Cu2NiWS5 [P-42_1m] by r2SCAN+rVV10 → formation energy from the elements -0.48 eV per atom
RuSiO5 [P4/nmm] by r2SCAN+rVV10 → mass density 4.47 g cm⁻³, formation energy ΔEcp relative to the most competing phases 250 meV/atom, cohesive energy Ec 5.28 eV per atom, total DOS at the Fermi energy 0.51 per eV per atom
BaMnCrO6 [Pmc2_1] by r2SCAN+U → calculated lowest direct bandgap 1.73 eV
α-BiNbO4 by DFT-r2SCAN → shear modulus 35 GPa, Young's modulus of elasticity 92 GPa